Computed values

tetragonal WGeSi (I4mm) by PET-OMat-S (machine-learned potential) → volume 15 Å³/atom
monoclinic Ta2W2GeSi7 (Cm), As on the Si site (As_Si) (site 5 of 7), 14.3% As by r²SCAN → electronic DOS in a window of about ±0.4 eV centered on the Fermi energy 0.245 states/eV per atom
Ga3P2Sb (Imm2), (010) surface, 12.2 Å film by PBEsol (remark: doubtful: it includes the strain energy of another functional's geometry) → E_surf 0.8 J/m²
PtIn2, (111) surface slab, about 15 Å thick, with Sn for the outermost In by PBE → work function 4.3 eV